Calculated properties

* tetragonal ZrNi₄P₂ [#136], (001) face, 8.9 Å thin film: DFT (LDA) (remark: doubtful: it includes the strain energy of another functional's geometry) surface energy 2.47 J/m^2
* monoclinic Zr₄PtZn [#12], (100) face, 16.3 Å thin film: PET-OMAD-S (machine-learned potential) surface energy 2.04 J/m^2
* CeAu4Zn2 [I4/mmm], (100) surface, 3.5 Å film: MACE-MPA-0 (machine-learned potential) surface energy 0.99 J/m^2
* RaAs2O6 [P-31m], (10-11) surface, 13.9 Å film: DFT-HSE06 surface energy 0.46 J/m^2